An O atom (bonded to 2 In, 1 Ga and 1 Zn; 3.01 Å from the defect) at an O vacancy holding one H (charge -1; as H on metal; the missing O was bonded to 1 Ga and 3 Zn; nearest metals Zn at 2.0 Å, Ga at 2.2 Å, Zn at 2.5 Å, Zn at 2.5 Å and Zn at 2.7 Å) in amorphous InGaZnO4 of low density (5.53 g/cm³) was studied in LAK on r2SCAN geometries (remark: such values missed their lab check; a learned potential made the glass; it may ionize in a larger cell; metals trap two of the electrons, and in HSE06 such forms are almost never as stable as charge +1), where its ¹⁷O quadrupolar coupling constant C_Q equals -3.51 MHz.